Simulation summary

- Mn on the Ni site at the Σ3 (111)[1-10] symmetric tilt grain boundary of CsCl-type NiAl, 1.76 at/nm² of solute: PBEsol + Landauer transport (remark: the same calculation in r2SCAN missed its lab check on pure metals' clean boundaries; what a magnetic solute adds depends strongly on the functional; may not be converged) spin-up specific resistance 1.49 fΩ m², specific resistance of the spin-down channel 2.58 fΩ m²
- bcc Mo(110) / 9 atomic planes of O-terminated monoclinic MoO2(010) / bcc W(110) junction, films in order from the bottom, supercell of 12/3/12 surface cells, strained ≤ 3.8% to match, close-packed rows of each film at 12° then 12° to those of the film below: LDA + Landauer transport (remark: the same calculation in r2SCAN missed its lab check on sharp joins of pure metals; an idealized interface; a layer is distorted or partly rebuilt; its magnetic state is unsure; a lower structure may exist) spin-up specific resistance 7.57 fΩ m², specific resistance of the spin-down channel 7.57 fΩ m²
- Mn guest atoms at the symmetric (11-23)[1-100] tilt boundary of hcp Ru, occupying Ru lattice sites, 1.21 solutes per nm²: r²SCAN + Landauer transport (remark: this method missed its lab check on pure metals' clean boundaries; what a magnetic solute adds depends strongly on the functional; may not be converged) spin-up specific resistance 1.30 fΩ m², specific resistance of the spin-down channel 1.31 fΩ m²
- Co substituting for Al at the Σ3 (111)[1-10] symmetric tilt grain boundary in CsCl-type RuAl, 3.24 solute atoms per nm²: r²SCAN + Landauer transport (remark: this method missed its lab check on pure metals' clean boundaries; what a magnetic solute adds depends strongly on the functional; the functionals differ on the solute's moment; may not be converged) spin-up specific resistance 4.39 fΩ m², specific resistance of the spin-down channel 3.94 fΩ m²
- Mn at the Σ13 (510)[001] symmetric tilt grain boundary in fcc Cu, substituting for Cu, 3.07 solute atoms per nm²: LDA + Landauer transport (remark: the same calculation in r2SCAN missed its lab check on pure metals' clean boundaries; what a magnetic solute adds depends strongly on the functional; may not be converged) spin-up specific resistance 0.255 fΩ m², specific resistance of the spin-down channel 0.448 fΩ m²
- manganese at the Σ5 [001](210) symmetrical tilt grain boundary in fcc iridium, occupying Ir lattice sites, 3.03 solutes per nm²: LDA + Landauer transport (remark: the same calculation in r2SCAN missed its lab check on pure metals' clean boundaries; what a magnetic solute adds depends strongly on the functional; may not be converged) spin-up specific resistance 1.03 fΩ m², specific resistance of the spin-down channel 1.13 fΩ m²
- (032) twin boundary in the C54 phase of TiSi2, with a the shortest axis and c the longest: PBEsol + Landauer transport (remark: the same calculation in r2SCAN missed its lab check on pure metals' clean boundaries; its magnetic state is unsure) spin-up specific resistance 3.55 fΩ m², specific resistance of the spin-down channel 3.55 fΩ m²
- Σ3 (112) twin boundary in B20 CoSi: r²SCAN + Landauer transport (remark: this method missed its lab check on pure metals' clean boundaries; sensitive to the cell, as the crystal has few channels) spin-up specific resistance 72.8 fΩ m², specific resistance of the spin-down channel 79.3 fΩ m²
- body-centred cubic Mo(110) / melt-quenched TiN / body-centred cubic Mo(110) structure with a TiN thickness near 10 Å, lowest total energy among 3 small samples, stack order bottom → top, close-packed rows aligned parallel: PBEsol + Landauer transport (remark: the same calculation in r2SCAN missed its lab check on sharp joins of pure metals; a learned potential made the glass; the film has reacted with the leads; its magnetic state is unsure) spin-up specific resistance 7.56 fΩ m², specific resistance of the spin-down channel 7.56 fΩ m²
- the bcc W(110) / 1 atomic plane of hcp Ti(0001) / bcc W(110) junction, listed from the bottom up, matched at 15:14:15 surface cells, strained by up to 1.3%, close-packed rows parallel: LDA + Landauer transport (remark: the same calculation in r2SCAN missed its lab check on sharp joins of pure metals; an idealized interface; a layer is distorted or partly rebuilt; its magnetic state is unsure) spin-up specific resistance 1.97 fΩ m², specific resistance of the spin-down channel 1.97 fΩ m²
- Ti(hcp)/Mo(bcc) interface in the (0001)/(110) orientation, the lowest in energy of 3 small samples, listed from the bottom up, matched at 14:15 surface cells, strained by up to 0.7%, close-packed rows parallel, with about 25% of the atoms exchanged at random between the two interfacial planes: LDA + Landauer transport (remark: the same calculation in r2SCAN missed its lab check on sharp joins of pure metals; the mixing is imposed, and needn't be stable; may not be converged; its magnetic state is unsure) spin-up specific resistance 4.16 fΩ m², specific resistance of the spin-down channel 4.16 fΩ m²
- fcc Cu(111) / melt-quenched Ti2ON (≈ 10 Å) / fcc Cu(111) trilayer, lowest-energy of 3 small samples, listed bottom to top, close-packed rows parallel, both leads aligned: LDA + Landauer transport (remark: the same calculation in r2SCAN missed its lab check on sharp joins of pure metals; a learned potential made the glass; its magnetic state is unsure) spin-up specific resistance 6.77 fΩ m², specific resistance of the spin-down channel 6.77 fΩ m²
- contact between the (111) face of face-centered cubic copper and the (001) face of CoSi in the B20 structure, layers listed bottom to top, 14:4 commensurate supercell, up to 0.5% strain, close-packed directions misaligned by 8° between successive crystals: r²SCAN + Landauer transport (remark: this method missed its lab check on sharp joins of pure metals; an idealized interface; sensitive to the cell, as the crystal has few channels) spin-up specific resistance 60.0 fΩ m², specific resistance of the spin-down channel 120 fΩ m²
- (30-32) twin grain boundary in WC-structured TaN: PBEsol + Landauer transport (remark: the same calculation in r2SCAN missed its lab check on pure metals' clean boundaries; a lower structure may exist; sensitive to the cell, as the crystal has few channels; its magnetic state is unsure) spin-up specific resistance 190 fΩ m², specific resistance of the spin-down channel 190 fΩ m²
- Co-for-Si substitution at the (110) twin boundary of MnP-structure NiSi, 1.47 at/nm² of solute: r²SCAN + Landauer transport (remark: this method missed its lab check on pure metals' clean boundaries; the functionals differ widely on the added resistance; what a magnetic solute adds depends strongly on the functional; may not be converged) spin-up specific resistance 2.52 fΩ m², specific resistance of the spin-down channel 2.67 fΩ m²
- the fcc Rh(111) / 3.6 F atoms per nm² / fcc Rh(111) junction, listed from the bottom up, close-packed rows parallel, the two leads aligned: LDA + Landauer transport (remark: the same calculation in r2SCAN missed its lab check on sharp joins of pure metals; an idealized interface; its magnetic state is unsure) spin-up specific resistance 0.335 fΩ m², specific resistance of the spin-down channel 0.335 fΩ m²